DFT results

At the DFT (LDA) level, rhombohedral In2Al5As4Sb3 (R3m, no. 160) shows a volume of 26.3 Å³ per atom.

At the PET-OMat-S (machine-learned potential) level, rhombohedral GaAlN2 (R3m, no. 160) shows a volume of 11.2 Å³ per atom.